Simulation summary

* CO2 adsorbed on Si-terminated tetragonal WSi2(112) precovered with 12.9 O per nm², 1.24 nm² cell: optB88-vdW//rev-vdW-DF2 (remark: the same calculation in rev-vdW-DF2 missed its lab check on clean surfaces; the surface itself rearranges; the layer rearranges into a higher form than its reference, and a lower one may exist; may include a further rebuilding of the surface) binding energy to the surface (negative if bound) -0.92 eV, change in adsorption energy relative to the clean surface (positive = weaker binding) 0.04 eV
* MoF5 adsorbed on Mo(110) precovered with 3.6 C2H5 per nm², 1.12 nm² cell: rev-vdW-DF2 (remark: this method missed its lab check on clean surfaces; it may split as it lands) binding energy to the surface (negative if bound) -4.26 eV
* Hacac adsorbed on Co/Si-terminated CoSi2(110), Hacac: acetylacetone (enol): r²SCAN+rVV10//rev-vdW-DF2 (remark: the same calculation in rev-vdW-DF2 missed its lab check) binding energy to the surface (negative if bound) -1.91 eV, formation energy relative to CH4(g), H2O(g) and H2(g) 4.12 eV
* atomic Cl adsorbed on Co/Si-terminated CoSi(100) precovered with 3.2 Me-amd per nm², 1.56 nm² cell, Me-amd: N,N'-dimethylacetamidinate: optB88-vdW//rev-vdW-DF2 (remark: the same calculation in rev-vdW-DF2 missed its lab check on clean surfaces; the layer rearranges into a lower form than its reference) binding energy to the surface (negative if bound) -3.66 eV
* IrF6(ads) on (Al,Ir)-terminated IrAl(110) with preadsorbed Al (3.9 nm⁻²), simulation cell of 1.02 nm² in the surface plane: RPBE//rev-vdW-DF2 (remark: the same calculation in rev-vdW-DF2 missed its lab check on clean surfaces; an adsorbed state may be short-lived; it may split as it lands) binding energy to the surface (negative if bound) -6.75 eV
* EtOH adsorbed on GaN(0001), with three Cl for every four top Ga atoms, coverage 0.95 per nm², intact: RPBE-D3//r²SCAN+rVV10 (remark: not checked against measurements; the slab has an unscreened polarization field; a bond of the surface opens) ΔE_ads (negative means binding) -0.52 eV
* H2 adsorbed on Si-terminated MnP-type RhSi(011) (axes b < a < c) precovered with 15.2 H per nm², simulation cell of 1.58 nm² in the surface plane: RPBE//rev-vdW-DF2 (remark: the same calculation in rev-vdW-DF2 missed its lab check on clean surfaces) binding energy to the surface (negative if bound) 0.02 eV, change in adsorption energy relative to the clean surface (positive = weaker binding) 0.01 eV
* AlBrCl2 adsorbed on the ZrAl3(110) surface, D0₂₃ structure, Al-terminated: RPBE//rev-vdW-DF2 (remark: the same calculation in rev-vdW-DF2 missed its lab check) binding energy to the surface (negative if bound) -1.40 eV, E_form using solid Al and HBr, HCl and H2 gases as references -4.29 eV
* Si3H8 on TaSi2(10-12) with Si termination and an F precoverage of 15.7 per nm², simulation cell of 1.53 nm² in the surface plane: rev-vdW-DF2 (remark: this method missed its lab check on clean surfaces; the surface itself rearranges; the layer rearranges into a lower form than its reference; an adsorbed state may be short-lived; it may split as it lands; the layer has a lower arrangement that the search missed; the search may have missed a lower arrangement of the layer; may include a further rebuilding of the surface) binding energy to the surface (negative if bound) -0.45 eV
* atomic N adsorbed on fluorinated anatase TiO2(001), with 4.7 terminal F per nm², 0.78 adsorbates per nm²: HSE06-D3//r²SCAN+rVV10 (remark: not checked against measurements; the real surface's reconstruction is left out; a bond of the surface opens) ΔE_ads (negative means binding) -1.75 eV, adsorption energy relative to ½ N2 3.16 eV
* aniline adsorbed on fluorinated α-Al2O3(0001), with 5.1 terminal F and 5.1 bridging F per nm², 0.73 intact molecules per nm²: ωB97M-V//r²SCAN+rVV10 (remark: not checked against measurements) ΔE_ads (negative means binding) -1.62 eV
* CF4 adsorbed on amorphous HfO2 with 6.7 F per nm², coverage 0.84 per nm², intact: ωB97M-V//r²SCAN+rVV10 (remark: not checked against measurements; one small patch, and a learned potential made the glass; the surface is metastable, as it has a lower form) ΔE_ads (negative means binding) -0.46 eV
* InMe3 adsorbed on graphite(0001), 0.77 intact molecules per nm²: r²SCAN+rVV10 (remark: not checked against measurements) ΔE_ads (negative means binding) -0.63 eV
* adsorbed HI on Rh(111) with preadsorbed CO at 9.9 per nm², simulation cell of 1.01 nm² in the surface plane: r²SCAN+rVV10//rev-vdW-DF2 (remark: the same calculation in rev-vdW-DF2 missed its lab check on clean surfaces; the layer rearranges into a higher form than its reference, and a lower one may exist; the slab's lower magnetic state isn't used) binding energy to the surface (negative if bound) -0.75 eV
* CH3CH2I adsorbed on Ir(111) precovered with 1.9 (MeCp) per nm², 1.61 nm² cell: RPBE//rev-vdW-DF2 (remark: the same calculation in rev-vdW-DF2 missed its lab check on clean surfaces) binding energy to the surface (negative if bound) 0.23 eV
* dicobalt hexacarbonyl tert-butylacetylene adsorbed on Si(100)-(2×1), with one F on each dimer atom, 0.42 intact molecules per nm²: rev-vdW-DF2//r²SCAN+rVV10 (remark: not checked against measurements) ΔE_ads (negative means binding) -0.67 eV